Within HSE06, Mn on a lattice site in diamond cubic Si (space group Fd-3m) (ground-state configuration in each charge state) (remark: a charge isn't stable at this strain) is found to have a charge transition level ε(-1/-2) relative to the VBM at -2% biaxial strain in the (001) plane, most favorable defect orientation of 1.009 eV and a charge transition level ε(-1/-2) relative to the VBM at +2% biaxial strain in the (001) plane, most favorable defect orientation of 0.957 eV.